Computed values

Calculations on HfW2TaC4 in C2/m, #12 (lattice parameters set to TiW2TaC4 values) with SOGGA yield a mean density of states in a window of roughly ±0.2 eV centred on EF of 0.253 states/eV per atom.
Calculations on Pb3ZrTiRuO9 in Amm2, #38 (+2.4% (100) biaxial strain) with HSE06 yield a cell volume per atom of 13.5 Å³/atom.